Computed values

triclinic Rb2H4ZnCdO2I6 in P1 | r2SCAN (remark: doubtful: it includes the strain energy of another functional's geometry) | E_mix (ref. RbH2CdOI3 and RbH2ZnOI3, both Cc) -0.955 meV atom⁻¹